Compound & Case & Functional & Remark & Electron affinity χ [eV] \\
\hline
CaCl$_{4}$Hg & freestanding sheet & PBEsol & - & 5.0 \\
MoSSe & sheet & r²SCAN & doubtful & 4.6 \\
ordered Sn$_{0.5}$Ge$_{0.5}$Bi$_{2}$Te$_{4}$ & freestanding sheet & HSE06 & - & 4.3 \\
BiI$_{3}$ (bismuth triiodide) & freestanding sheet & LDA & - & 4.1 \\
ordered In$_{0.75}$Ga$_{0.25}$Se$_{0.75}$S$_{0.25}$ & freestanding sheet, +0.75% biaxial strain in its plane & r²SCAN & doubtful & 4.5 \\
SnPtS2Se2 & sheet, +1% uniaxial strain in its plane, at right angles to a shortest lattice vector & PBE0@PBE & doubtful & 4.0 \\
ordered In$_{0.5}$Ga$_{0.5}$S & freestanding sheet, on the lattice of InGaSe2 & HSE06@PBE & doubtful & 4.5 \\
BiSbSeTe$_{2}$ & freestanding sheet, +3% uniaxial strain in its plane, at right angles to a shortest lattice vector & r²SCAN & - & 4.7 \\
Ge4SSeTe2 & sheet & rev-vdW-DF2 & - & 3.9 \\
Mg2SnBr6 & sheet, +1.5% biaxial strain in its plane & PBE & - & 3.6 \\
PtS$_{6}$TiZr & freestanding sheet, on the lattice of HfZrTiS6 & HSE03 & - & 5.1 \\
ordered W$_{0.5}$Mo$_{0.5}$S$_{2}$ & freestanding sheet, +2% uniaxial strain in its plane, at right angles to a shortest lattice vector & r²SCAN & - & 4.3 \\
AsBiSe$_{2}$Te & freestanding sheet & PBE & doubtful & 5.0 \\
SeTeTi & freestanding sheet, on the lattice of HfSeTe & r²SCAN+D3(BJ)-ATM & - & 5.0 \\
aluminum chloride (AlCl3) & 2D sheet, both in-plane lattice constants changed by +1% & PBE & - & 2.6 \\
InSbSeTe$_{2}$ & freestanding sheet, -0.5% biaxial strain in its plane & PBE & doubtful & 4.8 \\
Mo3S4Se2 & sheet & PBE & doubtful & 4.4 \\
PbTe (lead telluride) & freestanding sheet & BLYP & - & 3.2 \\
ordered Mg$_{0.5}$Cd$_{0.5}$Cl$_{2}$ & freestanding sheet, +4% uniaxial strain in its plane, at right angles to a shortest lattice vector & PBE+D4+SOC & - & 3.6 \\
ordered Hf$_{0.75}$Zr$_{0.25}$Se$_{2}$ & freestanding sheet, +6% uniaxial strain along a shortest lattice vector & r²SCAN & - & 5.0 \\
Sn2SiS6 & sheet & PBE & - & 5.3 \\
C$_{2}$NbSb & freestanding sheet, +1.2% uniaxial strain in its plane, at right angles to a shortest lattice vector & HSE06@PBE & doubtful & 4.8 \\
Sb$_{2}$SnTe$_{4}$ & freestanding sheet & rev-vdW-DF2 & - & 4.3 \\
ordered SnS$_{1.5}$Se$_{0.5}$ & freestanding sheet & r²SCAN & doubtful & 5.1 \\
SnGeO2 & sheet & r²SCAN & - & 2.4 \\
Bi$_{2}$Se$_{2}$SnTe$_{2}$ & freestanding sheet & LDA & doubtful & 4.8 \\
Bi$_{5}$SbSeTe$_{8}$ & freestanding sheet & PBEsol & - & 4.5 \\
Sb$_{2}$Se$_{3}$ (antimony selenide) & freestanding sheet & PBEsol & - & 4.5 \\
ordered AlSe$_{0.5}$S$_{0.5}$ & freestanding sheet & r²SCAN+D4 & - & 3.9 \\
ordered GeS$_{1.5}$Se$_{0.5}$ & freestanding sheet & revTPSS & doubtful & 5.6 \\
In$_{6}$S$_{5}$Te & freestanding sheet, -0.75% uniaxial strain along a shortest lattice vector & HSE06@PBE & doubtful & 4.1 \\
MoS3 & sheet & HSE06@PBE & - & 5.3 \\